Simulation summary

Compound	Space group	Theory	Result
K3Fe3Te2O12	R-3c	a learned potential, on a structure that the potential relaxed and DFT didn't	volume after relaxation with a machine-learning interatomic potential instead of DFT 14.78 Å3/atom; formation energy from a machine-learning potential on its own relaxed structure without DFT relaxation -1.539 eV atom⁻¹; energy relative to competing phases from a machine-learning potential, on a geometry optimized with the potential but not with DFT 92 meV/atom
Li3SCl	R3c	DFT-r2SCAN	theoretical energy band gap 4.97 eV